{"compound": "Cu", "space_group": "#225", "system": "cleavage fracture on a (111) plane decorated with Al_Cu substitutional defects, 4.52 Al atoms/nm² (1 per 4 primitive surface cells), charge-neutral supercell, cleaved between atomic layers 2.06 Å apart, Al on the relaxed cleavage surface", "method": "DFT-r2SCAN", "work function φ (of the face with Al) [eV]": 4.85}
{"compound": "Mo3Al", "space_group": "Pm-3n", "system": "(210) surface, outer planes as cut: Mo/AlMo4/Mo/Al at depths of 0.0/0.6/1.1/1.7 Å", "method": "r2SCAN+rVV10//rev-vdW-DF2", "remark": "not checked against measurements", "work function φ [eV]": 4.51}